Simulation summary

Within PBEsol on r²SCAN+rVV10 geometries, the 8-formula-unit perovskite CaTiO₃ cell containing 2 Nd in place of Ca and 1 vacant Ca site (minimum-energy configuration among those tried, full stress relaxation, space group 25, pseudocubic axes a ≤ b ≤ c) (remark: not checked against measurements) is found to have a mean Born effective charge of Ca along a of 2.50 e, a mean Born effective charge of Ca along b of 2.55 e, a mean Born effective charge of Ca along c of 2.54 e, a mean Born effective charge of Nd along a of 3.73 e, a mean Born effective charge of Nd along b of 3.85 e and a mean Born effective charge of Nd along c of 4.28 e.